First-principles data

At the LDA level, the (11-20) surface of SrAgCu2 (R3m) (4.3 Å film) (remark: doubtful: it includes the strain energy of another functional's geometry) shows an E<sub>surf</sub> of 1.24 J m-2.
At the r2SCAN level, Mg<sub>3</sub>Pd<sub>3</sub>Ga<sub>2</sub> (Cmcm) shows a lattice constant a of 4.184 Å, a unit cell dimension b of 9.935 Å, a lattice constant c of 13.11 Å, a density ρ of 6.481 g/cc, an avg. NN distance r<sub>NN</sub> of 2.591 Å and a smallest interatomic separation of 2.506 Å.
According to LDA+U, a sheet of NpOI (P4/nmm) (2-layer slab) (remark: doubtful) has a computed bandgap of 0.00 eV.
At the r2SCAN level, a (001)-oriented Rh<sub>4</sub>Co surface (C2/m) (16.8-Å-thick slab) shows a computed bandgap of 0.00 eV.